First-principles data

crystal & case & theory & remark & transition-state destabilization relative to the clean surface, both energies referenced to the gas (positive = less stable) [eV] \\
\hline
MoF6* dissociation to MoF5* + F* on NH/Mo(110) with 5.3 NH species/nm² & A = 1.12 nm² & r2SCAN+rVV10//rev-vdW-DF2 & the same calculation in rev-vdW-DF2 missed its lab check on clean surfaces' barriers; the layer rearranges into a higher form than its reference, and a lower one may exist; DFT didn't follow the whole path; the saddle is mainly another motion than the bond's breaking; the clean surface's value is doubtful & -0.52 \\
the reaction Ru(tmm)(CO)3* → Ru(tmm)(CO)2* + CO* on Ru(0001) precovered with 5.0 O per nm² & 1.59 nm² cell, tmm: trimethylenemethane & rev-vdW-DF2 & this method missed its lab check on clean surfaces' barriers; the clean surface's value is doubtful & 0.69 \\
reaction Cu(acac)2* → Cu(acac)* + acac* on Al-terminated θ-CuAl2(001) precovered with 5.5 CH3 per nm² & 1.83 nm² cell, acac: acetylacetonate & RPBE//rev-vdW-DF2 & the saddle has no imaginary mode on a rigid slab; the surface itself rearranges; the layer rearranges into a higher form than its reference, and a lower one may exist; the clean surface's value is doubtful; it binds differently on the clean surface & 2.65 \\
the reaction IrF* → Ir* + F* on Ir(211) precovered with 11.0 O per nm² & 1.09 nm² cell & RPBE//rev-vdW-DF2 & the barrier may be too high, as the path starts above the reactants' lowest state; the layer rearranges into a higher form than its reference, and a lower one may exist; the search may have missed a lower arrangement of the layer & 1.59 \\
reaction RhCp(CO)2* + O* → Rh(cyclo[CCHCHCHCH])(CO)2* + OH* on Rh(111) precovered with 5.1 O per nm² & A = 1.57 nm² & RPBE//rev-vdW-DF2 & the clean surface's cell may differ in width; it binds differently on the clean surface & 1.82 \\
reaction Si2H6* → 2 SiH3* on Si-terminated tetragonal MoSi2(112) precovered with 7.3 O per nm² & A = 1.24 nm² & r2SCAN+rVV10//rev-vdW-DF2 & the same calculation in rev-vdW-DF2 missed its lab check on clean surfaces' barriers; the layer has a lower arrangement that the search missed; the surface itself rearranges; counts from the reactant's rearranged layer; may include a further rebuilding of the surface; DFT didn't follow the whole path & -0.17 \\